PBE0-1/3 gives Sn3Si2Ge (#44) (-0.5% biaxial strain in the (001) plane) a calculated band gap of 1.8 eV.
r²SCAN predicts that AgCoS2 (silver cobalt sulfide) (#12) has a hole effective mass mh* harmonically averaged over directions of 1.329 m_e and a highest Gamma-point phonon wavenumber of the calculated cell of 407.6 cm⁻¹.
AM05 predicts that BAl2InN3P (#38) has a heat of formation of -0.7 eV/atom.
GGA-PBEsol predicts that SrTaN2 (strontium tantalum nitride) (#166) has a volumetric mass density of 9.541 g cm⁻³, a mean NN distance of 2.268 Å, a unit cell dimension a of 3.198 Å, a lattice parameter c of 17.48 Å and a mean Sr-site bond distance (CN = 6) of 2.559 Å.
Measurements on YCuOSe (tetragonal, P4/nmm) at ambient pressure find an optical gap of 2.58 eV (powder, direct, diffuse reflection). r²SCAN predicts that YCuOSe (P4/nmm) (at 10 GPa) has a calculated band gap of 2.2 eV.
r²SCAN gives SrLaTi2O6 (strontium lanthanum titanium oxide) (#121) a unit cell dimension a of 5.520 Å, a lattice parameter c of 7.905 Å, a volumetric mass density of 5.767 g cm⁻³ and a mean NN distance of 2.095 Å.
HSE predicts that BeZn2Te3 (beryllium zinc telluride) (#156) (remark: without LO-TO splitting) has a highest optical phonon frequency at Γ of 472 cm⁻¹.
GFN1-xTB (tight binding) gives Al4NP3 (#8) a G_Hill of 36.47 GPa, a Hill-averaged Young's modulus of 93.70 GPa, a highest Gamma-point phonon wavenumber of the calculated cell of 452.9 cm⁻¹, a Hill-averaged Poisson ratio of 0.284, a Vickers hardness predicted by an empirical model of 5.508 GPa and a polycrystalline longitudinal sound velocity of 7.213 km/s.